Formula  Space group  System  Functional  Remark  Lowest phonon resonance frequency (sharp or broad resonance) in the scattering phase shifts [THz]
4H-SiC  P63mc  Rh on C's site, 4H polytype, quasi-cubic (k) C site, charge +1  PBEsol (partly with r2SCAN force constants) + T-matrix  not checked against measurements; the defect's scattering is probably a little low; a charged defect's resonance can depend on the cell's size; from a small supercell, whose images affect the defect strongly  2.4
rutile SnO2  P42/mnm  F on O's site, charge +1  r2SCAN + T-matrix  not checked against measurements; the defect's scattering is probably a little low; a charged defect's resonance can depend on the cell's size  6.5